compound	space group	system	theory	remark	result	experiment
ThFe2B2	I4/mmm	treated as non-magnetic	r²SCAN	-	formation energy -0.25 eV/atom	-
BiUO4	R-3m	-	HSE06	-	calculated least direct gap 2.91 eV; density 10.52 g/cm³	-
Ni3Sn4	C2/m	-	PBEsol+DMFT at 600 K with a fixed double counting	-	magnetic ions' share of the states at the poorer edge of the gap by DMFT, taken as 0 if there is no gap or a wide band sets it 0.00 %	-
BaFe6O10	Fm-3	-	r2SCAN+U	-	formation energy -1.65 eV/atom	-
AlTiNS2	Cm	-	r2SCAN+rVV10	-	magnetic moment 0.00 μB/atom	-
HoOBr	P4/nmm	start: r²SCAN	GW (G0W0@r2SCAN)	4f levels left out	calculated band gap 6.73 eV	-
Mn3As2	C2/m	-	r2SCAN+rVV10	-	calculated band gap 0.00 eV	-
V2ZnSi3	P1	-	r²SCAN	-	density 5.41 g/cm³; energy above competing phases 61 meV/atom; cohesive energy 4.49 eV/atom; states at Fermi level 0.46 per eV per atom	-
Ga2SiO5	Pnma	treated as non-magnetic	r²SCAN	-	calculated band gap 4.23 eV	-
La2ZrO5	C2/m	-	r²SCAN	-	formation energy -3.74 eV/atom	-
rubidium hexafluorogermanate	P42/mnm	-	r²SCAN	-	electronic permittivity by r2SCAN 1.69	-
Sr4SnO5	I4/mmm	-	r²SCAN	-	formation energy -2.36 eV/atom	-
BeGa2GeN4	Pna21	-	r²SCAN	-	volume 10.2 Å³/atom	-
Co13Ga3	Amm2	-	r²SCAN	-	magnetic moment 1.34 μB/atom	-
W2Te3	P4/nmm	-	r2SCAN+rVV10	-	formation energy 0.24 eV/atom	-
Cu3HgMnAsO6	C2	-	r2SCAN+U	-	density 6.66 g/cm³	-
calcium nitride	P63/mmc	-	r²SCAN	-	shear modulus 33 GPa; Young's modulus 86 GPa	-
TiW	Fd-3m	(100) surface	r2SCAN+rVV10	-	work function 3.82 eV	-
Zr2TiN	Immm	-	r²SCAN	-	formation energy -1.04 eV/atom	-
CuIn2WO4	P-1	-	r²SCAN	-	magnetic moment 0.00 μB/atom	-
Co4Ni8Zn3Ga	P4/mmm	-	r²SCAN	-	magnetic moment 0.63 μB/atom	-
VSbO4Se	P21212	-	r2SCAN+U+rVV10	-	volume 14.6 Å³/atom	-
BaCr2RuO6	C2/m	-	r2SCAN+U	the magnetic order is undecided	largest atomic moment 2.41 μB; magnetisation 0.40 T; size of the spin polarisation at Fermi level 100 %; lead of parallel spins over the best other order -28 meV per magnetic atom	-
Sr4CaO5	I4/m	-	r²SCAN	-	calculated band gap 3.87 eV	-
Sc2TiO5	Pmmn	-	r2SCAN+rVV10	-	volume 12.3 Å³/atom	-
Sn3O2(TeO3)	Cmc21	-	r2SCAN+rVV10	-	volume 18.8 Å³/atom	-
CuFeO2	P41212	-	HSE06	-	formation energy -1.20 eV/atom	CuFeO2 (R-3m): formation enthalpy -512.9 kJ/mol (298 K)
Cu2FeRh3O7	P63/mmc	-	r2SCAN+U	-	volume 11.5 Å³/atom	-
K3TiMn2As3S	Cm	-	r2SCAN+rVV10	-	magnetic moment 0.00 μB/atom	-
Sr3Sc3Sb4	P2/m	-	r²SCAN	-	formation energy -1.07 eV/atom	-
Y6Rh5Cu	Cmmm	(021) face	r²SCAN	-	surface energy 1.39 J/m2	-
LuZrMnB6	Pbam	-	r²SCAN	-	volume 9.5 Å³/atom	-